Calculated properties

* GaPd6Zr (space group Cmmm), ordered variant in Cmmm: r²SCAN average DOS within approximately ±0.4 eV of the Fermi level 0.439 states/eV per atom, energy relative to the P4/mmm ordering 31.59 meV atom⁻¹